According to r²SCAN+U, MnSbO4 (Cm) has a shortest Mn–O distance of 1.91 angstrom and a shortest Sb–O distance of 1.94 angstrom.